Simulation summary

ferroelectric orthorhombic HfO2, complex formed by C substituting for O and Y substituting for Hf, ground-state structure at each charge state q; HSE06 (remark: not checked against measurements); relaxation volume (charge -1, Fermi level at the valence band top): 10.6 Å³; relaxation volume (charge -1, Fermi level at the conduction band bottom): 9.2 Å³; slope of the formation energy with tensile biaxial strain in the (001) plane (charge -1, Fermi level at the valence band top): -92 meV/%; slope of the formation energy with tensile strain under uniaxial stress along [100] (charge -1, Fermi level at the valence band top): -64 meV/%